Computed values

Compound; System; Theory; Remark; Result
tungsten on the Al sublattice at the Σ3 (112)[11̄0] symmetric tilt grain boundary in RuAl with the CsCl structure; number of solute atoms per unit GB area = 1.15 nm⁻²; r²SCAN; -; "minimum W-Ru distance 2.53 Å; minimum W-Al distance 3.02 Å; tungsten solute charge by Bader partitioning 0.86 e; grain boundary expansion relative to the clean boundary, measured along the boundary normal 0.03 Å"
Ar/h-BN (one atom on a pristine free-standing monolayer); saddle-point configuration for penetration; r2SCAN+rVV10; bonds of the sheet break open; total spin moment M_s 0.00 μ_B
wurtzite ZnO with substitutional Na on 4.17% of cations, charge-compensated by O vacancies on 2.08% of the O sublattice; σ = 0, single SQS configuration, Zn₄₆Na₂O₄₇; r2SCAN+rVV10; not checked against measurements; k_t² 9.5 %
reaction AlCpCl2* → AlCl2* + (Cp)* on Al/Rh-terminated RhAl(110); -; harmonic transition-state theory on RPBE//rev-vdW-DF2; -; "log10 of the forward rate constant in s⁻¹ at 200 °C 11.4; log10 of the forward rate constant in s⁻¹ at 300 °C 11.7; log10 of the forward rate constant in s⁻¹ at 400 °C 12.0; log10 of the reverse rate constant in s⁻¹ at 300 °C, per site at unit coverages 8.5; log10 of the probability of reaction per surface impingement from the gas at 300 °C -0.1"
porous organosilica glass (SiCOH) with Me/Si = 2/3 (simulation cell: Si₂₇C₁₈O₄₅H₅₄); one Ar atom, bottleneck geometry for a single cell: centre to nearest atom of the empty glass 3.16 Å, shortest guest–glass separation Ar···H 3.19 Å; PBE0-D3(BJ) on r2SCAN+rVV10 geometries; "not checked against measurements; the glass is a bond-switching model; the top is approximate, as no saddle converged"; "E_TS − E_gas for permeation (TS: highest point of the easiest path through the glass, gas: free-gas reference state) -0.10 eV; diffusion activation energy E_D (maximum along the most favourable pathway through the glass, measured from the most stable site) 0.07 eV"
pristine p(2×2)-reconstructed Si(100) with buckled dimers; intact adsorbed EtOH, adsorbate coverage of 0.85 per nm²; r2SCAN on r2SCAN+rVV10 geometries; -; vacuum level with the adsorbate relative to that of the adsorbate-free surface -0.92 eV
amorphous In-Zn oxide (In:Zn = 1:3); "O atom (bonded to 1 In and 3 Zn; 3.50 Å from the defect) at an O vacancy (charge 0; the missing O was bonded to 1 In and 3 Zn; nearest metals Zn at 1.7 Å, In at 1.9 Å, Zn at 2.1 Å, Zn at 2.4 Å and Zn at 3.2 Å)"; LAK on r2SCAN geometries; "such values missed their lab check; a learned potential made the glass; it may ionize in a larger cell"; ¹⁷O quadrupole coupling constant (C_Q) 3.27 MHz
surface monovacancy on (310)-oriented bcc W; non-reconstructed surface; RPBE + transition-state theory with r2SCAN vibrations; the same calculation in r2SCAN missed its lab check on pure metals' adatoms; "base-10 logarithm of the defect diffusion coefficient (cm²/s) parallel to [001] at 300 °C -19.0; log10(δD_s / cm³ s⁻¹) at 100 °C along [001] -39.4; log10(δD_s / cm³ s⁻¹) at 300 °C along [001] -29.2; log10(δD_s / cm³ s⁻¹) at 400 °C along [001] -26.3"